Calculations on LaCuOTe (space group P4/nmm, #129) (on the lattice of AcCuOTe) with r2SCAN yield a mean distance to the nearest neighbour of 2.562 Å and a mean distance from the La site to its 4 nearest neighbours of 2.435 Å. Calculations on PtLiZn (space group I4mm) (on the lattice of PtAuZn) with r2SCAN yield a mean distance to the nearest neighbour of 2.627 Å and a mean distance from the Li site to its 12 nearest neighbours of 2.850 Å. With r2SCAN, we obtain for PbSi5 (space group C2/m, #12) (+2.4% biaxial strain in the (001) plane, other dimensions held) a mean distance to the nearest neighbour of 2.424 Å, a shortest distance from Pb to its first shell of neighbours of 2.657 Å and a longest distance from Pb to its first shell of neighbours of 2.697 Å. Calculations on AlBNP (space group P3m1, #156) (+1.5% biaxial strain in the (0001) plane, other dimensions held) with r2SCAN yield a mean distance to the nearest neighbour of 1.786 Å, a shortest distance from P to its first shell of neighbours of 1.997 Å and a longest distance from P to its first shell of neighbours of 1.997 Å. With HSE06, we obtain for BaNiO2 (space group Cmcm, #63) (+3.6% shear strain between [001] and [010]) a mean distance to the nearest neighbour of 2.075 Å, a shortest distance from Ni to its first shell of neighbours of 1.874 Å and a longest distance from Ni to its first shell of neighbours of 1.874 Å. With r2SCAN, we obtain for InB3N4 (space group P-43m, #215) (+2% biaxial strain in the (111) plane, other dimensions held) a mean distance to the nearest neighbour of 1.705 Å, a shortest distance from In to its first shell of neighbours of 1.989 Å and a longest distance from In to its first shell of neighbours of 1.992 Å. Calculations on γ-P3N5 (-3% uniaxial strain along [100], other dimensions held) with r2SCAN yield a mean distance to the nearest neighbour of 1.657 Å, a shortest distance from N to its first shell of neighbours of 1.555 Å and a longest distance from N to its first shell of neighbours of 1.715 Å. Calculations on hexagonal ZrO (+1.8% shear strain between [0001] and [1-100]) with r2SCAN yield a mean distance to the nearest neighbour of 2.177 Å, a shortest distance from O to its first shell of neighbours of 2.144 Å and a longest distance from O to its first shell of neighbours of 2.283 Å. Calculations on AgAl3 (space group C2/c, #15) (on the lattice of CuAl3) with r2SCAN yield a mean distance to the nearest neighbour of 2.715 Å and a mean distance from the Ag site to its 12 nearest neighbours of 2.758 Å. With r2SCAN, we obtain for Ca2RhLiN (space group P4/mmm, #123) (on the lattice of Ca2RhAgN) a mean distance to the nearest neighbour of 2.393 Å and a mean distance from the Li site to its 22 nearest neighbours of 3.600 Å. Calculations on BaSrCu2S2F2 (space group P4mm, #99) (+3.6% shear strain between [110] and [001]) with r2SCAN yield a mean distance to the nearest neighbour of 2.442 Å, a shortest distance from Ba to its first shell of neighbours of 2.595 Å and a longest distance from Ba to its first shell of neighbours of 2.633 Å. With r2SCAN+D3(BJ), we obtain for Ga4Te3Se (space group Pm) (+4.5% shear strain between [100] and [010]) a mean distance to the nearest neighbour of 2.511 Å, a shortest distance from Ga to its first shell of neighbours of 2.425 Å and a longest distance from Ga to its first shell of neighbours of 2.683 Å.